Computed values

formula, theory, remark, result
boron arsenide (110) covered by bismuth (0001), r²SCAN+rVV10, -, vertical distance across the interface 2.23 Å
lanthanum phosphate (010) covered by chromium (110), r²SCAN+rVV10, this method failed a lab check: a work of adhesion's change between two substrates, interfacial cleavage energy 0.91 J/m2; metal–substrate work of adhesion Wa (not exceeding 2σ_metal) 0.91 J/m2; Young's contact angle 135 degrees
"lanthanum yttrium oxide/Ba₀.₅Pb₀.₅HfO₃, pseudomorphic on Ba₀.₅Pb₀.₅HfO₃(001)", a dielectric-dependent hybrid + spin-orbit coupling, this method failed a lab check: barrier for electrons, band offset CBM(second layer) − CBM(first layer) -2.155 eV
Mo2B on GaAs(110), DFT-r2SCAN, -, γ_int 1.62 J/m2
palladium disulfide (001) on tetragonal zirconia (001), r²SCAN+rVV10, -, work of separation (WoS) 0.34 J/m2; shortest interatomic distance across the interface 2.87 Å; potential step due to the interface dipole -0.21 eV
2D heterostructure zirconium diselenide/hafnium diselenide, HSE06 with r²SCAN's spin-orbit shift, -, calculated band gap Eg of the bottom layer 1.132 eV; calculated band gap Eg of the top layer 1.075 eV
aluminum phosphide (001) with a nickel monosilicide overlayer, DFT-r2SCAN, -, γ_int 1.46 J/m2
"copper(I) bromide (110)/AlInAs₂ (112) [zincblende (110)] heterojunction, lattice match 2", r²SCAN+rVV10 with HSE06 band edges, this method missed its lab check, band offset VBM(film) − VBM(substrate) -0.50 eV; band offset CBM(film) − CBM(substrate) 0.29 eV
Pt5Ga3 on AlP(110), DFT-r2SCAN, -, γ_int 0.23 J/m2
copper dialuminide (211) on La₂Pd₂O₅ (110), r²SCAN+rVV10, -, shortest interatomic distance across the interface 1.80 Å; potential step due to the interface dipole 1.72 eV
InGaP₂ (110) with a terbium overlayer, DFT-r2SCAN, -, γ_int -3.42 J/m2
P4/mmm CoPt(101) on Fm-3m Mg2Si(111), r²SCAN+rVV10 with HSE06 band edges, this method failed a lab check: a barrier's change between two metals on one substrate, n-SBH 0.11 eV; p-SBH 0.43 eV
2D heterostructure WSi₂N₄/gallium telluride, r²SCAN+rVV10 with HSE06 band edges, -, band offset CBM(top layer) − CBM(bottom layer) 0.540 eV
gallium nitride (0001) with a lanthanum overlayer, DFT-r2SCAN, -, γ_int -0.53 J/m2
Cu₂CdSiSe₄ (110)/scandium chloride (0001) heterojunction, r²SCAN+rVV10 with HSE06 band edges, -, band offset VBM(film) − VBM(substrate) 3.50 eV; band offset CBM(film) − CBM(substrate) -0.07 eV
F-43m SiC(110) on Im-3 CoSb3(110), r²SCAN+rVV10, -, shortest interatomic distance across the interface 1.98 Å
"In₀.₁₂₅Al₀.₃₁₂₅Ga₀.₅₆₂₅Sb/AlGaSb (Al fraction 0.3125), pseudomorphic on Al₀.₃₁₂₅Ga₀.₆₈₇₅Sb(001)", HSE06 + spin-orbit coupling, -, band offset CBM(second layer) − CBM(first layer) 0.009 eV; band offset VBM(first layer) − VBM(second layer) 0.051 eV; calculated band gap Eg of the first layer 0.903 eV; calculated band gap Eg of the second layer 0.963 eV
Hf5Ga3 on O-terminated diamond(111), DFT-r2SCAN, -, γ_int -5.80 J/m2
In(101) on ZrO2(100) (polar orthorhombic hafnia structure), r²SCAN+rVV10, this method failed a lab check: a work of adhesion's change between two substrates, interfacial cleavage energy 0.51 J/m2; metal–substrate work of adhesion Wa (not exceeding 2σ_metal) 0.51 J/m2; Young's contact angle 90 degrees
P3121 B2O3(01-11) on I4/mmm Bi2O2Te(112), r²SCAN+rVV10, -, work of separation (WoS) 0.28 J/m2; shortest interatomic distance across the interface 2.95 Å; potential step due to the interface dipole -0.10 eV
Ni(111) on Na2O(110) (antifluorite structure), r²SCAN+rVV10, this method failed a lab check: a work of adhesion's change between two substrates, interfacial cleavage energy 1.23 J/m2; metal–substrate work of adhesion Wa (not exceeding 2σ_metal) 1.23 J/m2; Young's contact angle 120 degrees
Au2Ga on InGaP2(001), DFT-r2SCAN, -, γ_int 0.27 J/m2
F-43m GaN(100) on Pa-3 ZnSe2(100), r²SCAN+rVV10 with HSE06 band edges, -, band offset VBM(film) − VBM(substrate) -2.59 eV; band offset CBM(film) − CBM(substrate) -1.24 eV
zinc oxide (10-10) with a Pd₂Ga overlayer, r²SCAN with HSE06 band edges, this method failed its lab check, n-SBH 0.06 eV; p-SBH 2.44 eV